DFT results

Ag₇In₃ intermetallic [P3m1, No. 156], substitutional tin impurity at the indium site (SnIn) (site 3 of 3), x_Sn = 11.1% by LDA (remark: doubtful) → density of electronic states g(E) within roughly 0.4 eV on either side of the Fermi level 0.337 states/eV per atom
Ru₇B₃ (ruthenium boride) [P6₃mc, No. 186], substitutional carbon impurity at the boron site (CB), x_C = 8.33% by PBEsol → density of electronic states g(E) within roughly 0.4 eV on either side of the Fermi level 0.852 states/eV per atom
TiIrO₄ (titanium iridium oxide) [Cmmm, No. 65], neutral titanium-on-iridium antisite defect (TiIr), 24-atom supercell by PBEsol → density of electronic states g(E) within roughly 0.4 eV on either side of the Fermi level 0.335 states/eV per atom
ordered Hf₀.₅Zr₀.₅ [P6̄m2, No. 187], substitutional tantalum impurity at the hafnium site (TaHf), x_Ta = 12.5% by PBE → density of electronic states g(E) within roughly 0.4 eV on either side of the Fermi level 1.082 states/eV per atom
PbSi₅Ge₆ [P3m1, No. 156] by WC → density of electronic states g(E) within roughly 0.4 eV on either side of the Fermi level 0.119 states/eV per atom
Ti₂Ni₂Cu₂Al₉ intermetallic [P3m1, No. 156], substitutional cobalt impurity at the nickel site (CoNi) (next to 8 Al and 3 Ti), x_Co = 25% by r2SCAN → density of electronic states g(E) within roughly 0.4 eV on either side of the Fermi level 0.432 states/eV per atom
TaRu₃ intermetallic [Pm3̄m, No. 221], neutral interstitial oxygen (Oᵢ), 32-atom supercell by PBEsol → density of electronic states g(E) within roughly 0.4 eV on either side of the Fermi level 0.955 states/eV per atom
ordered Sn₀.₂₅Si₀.₇₅ [P6̄m2, No. 187], neutral silicon-site vacancy (VSi) (next to 1 Si and 3 Sn), 32-atom supercell by r2SCAN → density of electronic states g(E) within roughly 0.4 eV on either side of the Fermi level 0.172 states/eV per atom
TaTi2Si3C6 [P3m1] by PBE (remark: doubtful) → density of electronic states g(E) within roughly 0.4 eV on either side of the Fermi level 0.182 states/eV per atom
YNbSi₄ (yttrium niobium silicide) [C2, No. 5], substitutional tantalum impurity at the niobium site (TaNb), on 1 of 5 sublattice sites by PBE (remark: doubtful: the average over energy may be far from the value at the Fermi level itself, and can even change the other way) → density of electronic states g(E) within roughly 0.4 eV on either side of the Fermi level 0.269 states/eV per atom
TiNbN₂ (titanium niobium nitride) [I4₁/amd, No. 141], neutral nitrogen-site vacancy (VN), 32-atom supercell by WC → density of electronic states g(E) within roughly 0.4 eV on either side of the Fermi level 0.467 states/eV per atom
Fe₄CoPt₂Ni intermetallic [Amm2, No. 38] by WC → density of electronic states g(E) within roughly 0.4 eV on either side of the Fermi level 0.990 states/eV per atom, spin polarisation in the vicinity of the Fermi level -43.20 %, maximum atom-resolved spin moment 2.675 Bohr magnetons
ZrN (zirconium nitride) [P6₃/mmc, No. 194], substitutional phosphorus impurity at the nitrogen site (PN), x_P = 12.5% by LDA → density of electronic states g(E) within roughly 0.4 eV on either side of the Fermi level 0.287 states/eV per atom
CoNiSi₂ (cobalt nickel silicide) [Pmc2₁, No. 26], substitutional tin impurity at the silicon site (SnSi) (next to 4 Co, 2 Ni and 2 Si), on 1 of 16 sublattice sites by r2SCAN+rVV10 → density of electronic states g(E) within roughly 0.4 eV on either side of the Fermi level 0.303 states/eV per atom
SnSi₂Ge₃ [P3m1, No. 156] by LDA → density of electronic states g(E) within roughly 0.4 eV on either side of the Fermi level 0.092 states/eV per atom
MgYTl intermetallic [P6̄2m, No. 189], substitutional aluminum impurity at the magnesium site (AlMg), x_Al = 16.7% by PBE → density of electronic states g(E) within roughly 0.4 eV on either side of the Fermi level 0.420 states/eV per atom
rhombohedral Sb [R3̄m, No. 166], substitutional indium dopant (InSb), on 1 of 32 sublattice sites by r2SCAN → density of electronic states g(E) within roughly 0.4 eV on either side of the Fermi level 0.201 states/eV per atom
AuAg [R-3m], neutral Ag vacancy, 32-atom cell by LDA → density of electronic states g(E) within roughly 0.4 eV on either side of the Fermi level 0.275 states/eV per atom
YB₆ (yttrium boride) [Pm3̄m, No. 221], substitutional hafnium impurity at the yttrium site (HfY), on 1 of 8 sublattice sites by PBE → density of electronic states g(E) within roughly 0.4 eV on either side of the Fermi level 0.124 states/eV per atom
Ni₃Sn₃Bi intermetallic [Cm, No. 8], substitutional copper impurity at the nickel site (CuNi) (next to 1 Bi, 3 Ni and 6 Sn), x_Cu = 16.7% by LDA → density of electronic states g(E) within roughly 0.4 eV on either side of the Fermi level 0.437 states/eV per atom
W [Im-3m], Nb substituting for W, 3.12% Nb by r2SCAN → density of electronic states g(E) within roughly 0.4 eV on either side of the Fermi level 0.396 states/eV per atom
HfNi₄As₂ (hafnium nickel arsenide) [P4₂/mnm, No. 136] by PBEsol → density of electronic states g(E) within roughly 0.4 eV on either side of the Fermi level 0.692 states/eV per atom
Pt₂Ge (platinum germanide) [P31m, No. 157], substitutional aluminum impurity at the germanium site (AlGe) (site 2 of 2), on 1 of 9 sublattice sites by PBE → density of electronic states g(E) within roughly 0.4 eV on either side of the Fermi level 0.274 states/eV per atom
HfN [P63/mmc], neutral O interstitial, under -3% of biaxial strain in the (0001) plane, 36-atom cell by PBE → density of electronic states g(E) within roughly 0.4 eV on either side of the Fermi level 0.260 states/eV per atom